First-principles data

B4 ZnO, Co dopant on a Zn site, neutral, 3 unpaired electrons, 1e20 defects/cm³
functional: PBEsol (partly with r2SCAN force constants) + T-matrix and Boltzmann transport
remark: the same calculation in r2SCAN missed its lab check; leaves out scattering by the defect's spin or reorientation; the change in the bonds probably reaches beyond the atoms calculated; sensitive to a small gap between the defect's levels
phonon thermal conductivity normal to the c-axis at room temperature: 43.6 W/(m·K)
lattice thermal conductivity along the c axis at room temperature: 47.7 W/(m·K)

Al3Nb (I4/mmm, #139), D022 structure, in tension along [001], other stresses relaxed
functional: DFT-r2SCAN
true stress at 1% tensile strain: 2.75 GPa
true stress at 2.5% tensile strain: 6.65 GPa
true stress at 5% tensile strain: 12.6 GPa
true stress at 7.5% tensile strain: 17.8 GPa
true stress at 10% tensile strain: 22.1 GPa
true stress at 12.5% tensile strain: 25.7 GPa

m-ZrO2, defect pair of an Al dopant on a Zr site and a Si dopant on a Zr site, charge 0, spin 1/2, about C1 symmetry, nucleus: Al with 6 O at 1.87 to 2.02 Å, part of the defect, 4.98 Å from the atom with the most spin
functional: DD-PBE0 on HSE06 geometries
remark: a lower, rearranged state exists; the isotropic part lacks core polarization
²⁷Al isotropic hyperfine coupling constant: 0.09 MHz
²⁷Al anisotropic hyperfine constant b (A∥ = a + 2b): 0.31 MHz

a-Ru30Ta45C25, melt-quenched
functional: r2SCAN on PBEsol geometries
remark: a learned potential made the glass
approx. PDOS_Ru(E_F)/ΣPDOS(E_F): 47 %
approx. PDOS_Ta(E_F)/ΣPDOS(E_F): 49 %
approx. PDOS_C(E_F)/ΣPDOS(E_F): 4 %

pre-reactive complex for the protonolysis reaction Zr(CH3O)Cl3 + CH3OH → Zr(CH3O)2Cl2 + HCl in the gas phase, singlet
functional: r2SCAN-D4//ωB97X-D3(BJ)
remark: not checked against measurements
enthalpy change from the free reactants at 298 K: -77.2 kJ mol⁻¹

Al(N(CH3)2)3* + CuI* → Al(N(CH3)2)3I* + Cu* on the Al/Cu-terminated (101) surface of θ-CuAl2
functional: RPBE//rev-vdW-DF2
remark: this method puts whole depositions too far uphill
reaction energy with each species adsorbed separately: 0.55 eV

SiO2 film on Si3N4, N atom (bonded to 3 Si at 1.70 to 1.92 Å; 2.7 Å from the defect's centre; 1.0 Å into the amorphous Si3N4 from the interface) at an O vacancy (charge -1; spin moment 1 μB; 0.4 Å into the amorphous SiO2 from the interface) in a stack
functional: DFT-HSE06
remark: one small model of the interface; the carrier is trapped on other atoms nearby
ground-state intrinsic atomic orbital (IAO) charge on the nitrogen atom: -1.10 e

Sn/Cu(100), single adatom at a close-packed step
functional: transition-state theory on PBEsol with r2SCAN+rVV10's prefactor
remark: the same calculation in r2SCAN+rVV10 missed its lab check on barriers; the prefactor is assumed, and may be tenfold off
Γ_ex per path for step descent at 25 °C: 19000 s⁻¹
Γ_ex per path for step descent at 100 °C: 810000 s⁻¹
Γ_ex per path for step descent at 250 °C: 5.7e+07 s⁻¹
Γ_ex per path for step descent at 400 °C: 6.1e+08 s⁻¹